Compound  System  Method  Remark  Electronic energy of TS4 (V–O bond cleavage) relative to the separated reactants [kJ mol⁻¹]
H₂O₂-mediated V–O bond scission in the V₂O₅ model cluster VO(OH)₂-OVO(OH)₂ in water without cleavage of the etchant's O–O bond  3 extra explicit H2O, [etchant] = 1 M, incoming ligand coordinates to the metal first  ωB97M-V/SMD//B3LYP-D4  this method missed its lab check; includes the metal's uptake of water; the metal may hold too few waters; forms with a further bridge, which can be much lower, were left out  -49.3